First-principles data

We ran r2SCAN on K5PtAuO2 [P4/mmm] and found that its C44 is 8.72 GPa, its ν_H is 0.276, its speed of sound (longitudinal, polycrystalline) is 3.294 km s⁻¹, its aggregate shear-wave velocity V_S is 1.832 km s⁻¹ and its θ_D from the mean sound velocity is 199.2 K.
When Sc3CrN4 [P2/c] is calculated with r2SCAN, the cell parameter a is 5.396 Å, the b-axis lattice constant is 6.250 Å, the unit-cell edge length c is 5.412 Å, the ρ is 4.686 g/cm3, the mean nearest-neighbour distance is 2.179 Å and the lattice parameter β (conventional cell) is 109.4 degrees.
We ran PBEsol on Cd5ZnSSe5 [P3m1] and found that its average electron effective mass is 0.07 m_e.
We ran SevenNet-l3i5 (machine-learned potential) on YNiIn [P-62m] (+1% biaxial strain in the (10-10) plane) and found that its atomic volume is 20.6 A^3/atom.